According to HSE06, ordered In<sub>0.5</sub>Ga<sub>1.5</sub>O<sub>3</sub> (P-1, No. 2) (remark: or more) has a minimum vertical separation between the two lowest conduction bands near the CBM (HSE06) of 3 eV.